formula; case; method; remark; result
reaction Ru(EtCp)(dmpd)* → Ru(cyclo[C(CH2CH3)CCHCHCH])(dmpd)* + H* on Ru(10-15); dmpd: 2,4-dimethylpentadienyl; harmonic transition-state theory on optB88-vdW//rev-vdW-DF2; "the same calculation in rev-vdW-DF2 missed its lab check on barriers; the barrier may be far too high, as the path may not begin at the reactant's lowest pose"; "log10 of the forward rate constant in s⁻¹ (200 °C) 2.1; log10 of the forward rate constant in s⁻¹ (300 °C) 4.0; log10 of the forward rate constant in s⁻¹ (400 °C) 5.3; log10 of the backward rate constant in s⁻¹ (300 °C, per site at unit coverages) -8.7; log10 of the reaction probability per collision from the gas (300 °C) 0.0"
step in which adsorbed MoH2 and adsorbed H react to give adsorbed MoH and adsorbed H2 on Mo(110); -; harmonic transition-state theory on r²SCAN+rVV10//rev-vdW-DF2; "the same calculation in rev-vdW-DF2 missed its lab check on barriers; only an estimate, as no saddle converged"; "log10 of the forward rate constant in s⁻¹ (200 °C, per site at unit coverages) 0.4; log10 of the forward rate constant in s⁻¹ (300 °C, per site at unit coverages) 2.8; log10 of the forward rate constant in s⁻¹ (400 °C, per site at unit coverages) 4.5; log10 of the backward rate constant in s⁻¹ (300 °C, per site at unit coverages) 11.4"